DFT results

At the ωB97X-D3(BJ) level, the product complex of the gas-phase ligand exchange In(C2H5)2(CH3) + Zn(C2H5)2 → In(C2H5)3 + Zn(C2H5)(CH3) (singlet) shows a d(Zn–C) for the bond formed by the reaction of 1.99 angstrom and a Mayer bond order of the new Zn–C bond made by the reaction of 0.99.